DFT results

compound, space group, method, result
scandium hafnium niobium nitride Sc4Hf3NbN8, R-3m, r2SCAN meta-GGA, visible light transmittance of a 10 nm film 77 %; width of the hyperbolic region 0.00 eV; average interband dielectric loss factor ε″ over the 800–2500 nm band 25
Ca2ZnMnO5, Cmc21, r²SCAN+U, number of 3d electrons per zinc atom in filled states 9.9; centre of gravity of the occupied Zn 3d states with respect to the top of the valence band -4.79 eV; number of 3d electrons per manganese atom in filled states 4.8; centre of gravity of the occupied Mn 3d states with respect to the top of the valence band -4.18 eV; number of 2p electrons per oxygen atom in filled states 5.2; centre of gravity of the occupied O 2p states with respect to the top of the valence band -2.55 eV
iridium iodide IrI4, C2/m, r²SCAN+rVV10, electron effective mass m* (in-plane) 1.7 m0; m*_DOS (electrons) 2.6 m0; conduction-band effective DOS at 300 K 1.1e+20 cm⁻³; CB1–CB2 separation 0.08 eV; effective mass of holes 1.0 m0; effective hole mass in the layer plane 1.2 m0
Cu2AuAsSe4, I-42m, r2SCAN meta-GGA, ε_2 at 3 eV excluding the intraband (Drude) term 7.8; ε_2 at 5 eV excluding the intraband (Drude) term 4.6
cadmium plutonium fluoride CdPuF5, C2/c, r²SCAN+U, energy above hull (E_hull) 127 meV per atom; density 5.92 g/cm^3
scandium tantalum oxide Sc3TaO7, Cmcm, r²SCAN + spin-orbit coupling, VB spin splitting 0.00 meV; linear-in-k valence-band spin-splitting parameter 0.00 eV Å; spin-orbit-induced spin splitting in the conduction band 0.00 meV; linear spin-splitting coefficient of the conduction band 0.00 eV Å
Ho-Ga compound HoGa3, P6_3/mmc, r2SCAN meta-GGA, "real part of the relative permittivity at 633 nm -14; optical dielectric constant (imaginary part, 633 nm) 33"
BaRuPoO6, P312, HSE06 hybrid DFT, computed band-gap energy 1.57 eV